We ran DFT-LDA on Mg$_2$CaPAs (P3m1) and found that its elastic constant C13 is 31.54 GPa, its elastic constant C33 is 99.48 GPa, its elastic constant C44 is 48.97 GPa, its Poisson's ratio (Hill average) is 0.212, its longitudinal speed of sound in a polycrystal is 6.246 km/s and its transverse speed of sound in a polycrystal is 3.777 km/s. We ran DFT (PBEsol) on WNi2Ag (P4/mmm) and found that its elastic constant C13 is 162.0 GPa, its elastic constant C33 is 247.9 GPa, its elastic constant C44 is 105.6 GPa, its Drude plasma energy (mean over directions) is 5.722 eV, its Drude plasma energy (in the basal plane) is 5.958 eV and its Drude plasma energy (along c) is 5.219 eV. We ran DFT (PBEsol) on In2Al3P5 (I-4m2) and found that its elastic constant C13 is 60.91 GPa, its elastic constant C33 is 110.2 GPa, its elastic constant C44 is 51.44 GPa, its Poisson's ratio (Hill average) is 0.285, its Vickers hardness (empirical estimate) is 5.950 GPa and its longitudinal speed of sound in a polycrystal is 6.146 km/s. When Al$_2$InSc$_2$N$_5$ (R3m) is calculated with hybrid DFT (HSE06), the elastic constant C13 is 93.97 GPa, the elastic constant C33 is 512.7 GPa, the elastic constant C44 is 138.5 GPa, the Poisson's ratio (Hill average) is 0.233, the longitudinal speed of sound in a polycrystal is 9.012 km/s and the transverse speed of sound in a polycrystal is 5.317 km/s. We ran DFT (PBEsol) on BiGaSeO6 (P312) and found that its elastic constant C13 is 94.34 GPa, its elastic constant C33 is 197.8 GPa, its elastic constant C44 is 74.16 GPa, its Poisson's ratio (Hill average) is 0.305, its longitudinal speed of sound in a polycrystal is 5.897 km/s and its transverse speed of sound in a polycrystal is 3.121 km/s. When W$_2$InLuO$_8$ (P$\bar{3}$m1) is calculated with DFT (PBEsol), the elastic constant C13 is 18.67 GPa, the elastic constant C33 is 36.53 GPa, the elastic constant C44 is 9.46 GPa, the Poisson's ratio (Hill average) is 0.322, the longitudinal speed of sound in a polycrystal is 3.025 km/s and the transverse speed of sound in a polycrystal is 1.549 km/s. When Ga$_2$HfMg (P4/mmm) is calculated with DFT (PBEsol), the elastic constant C13 is 62.93 GPa, the elastic constant C33 is 183.5 GPa, the elastic constant C44 is 62.85 GPa, the Drude plasma energy (mean over directions) is 5.805 eV, the Drude plasma energy (in the basal plane) is 5.658 eV and the Drude plasma energy (along c) is 6.088 eV. When Al$_3$P$_2$As (P3m1) is calculated with DFT (PBEsol), the elastic constant C13 is 43.13 GPa, the elastic constant C33 is 158.1 GPa, the elastic constant C44 is 38.61 GPa, the Poisson's ratio (Hill average) is 0.272, the Vickers hardness (empirical estimate) is 6.635 GPa and the longitudinal speed of sound in a polycrystal is 7.021 km/s.